1. amorphous InGaZnO4, O atom (bonded to 1 In, 1 Ga and 2 Zn; 2.81 Å from the defect) at an O vacancy holding one H (charge -1; as H on metal; the missing O was bonded to 1 In and 3 Zn; nearest metals In at 1.4 Å, Zn at 2.2 Å, Zn at 2.4 Å, Zn at 3.0 Å and In at 3.2 Å): LAK on r²SCAN geometries (remark: such values missed their lab check; a learned potential made the glass; metals trap two of the electrons, and in HSE06 such forms are almost never as stable as charge +1; includes a lasting rearrangement of the glass) ¹⁷O QCC (C_Q) -3.09 MHz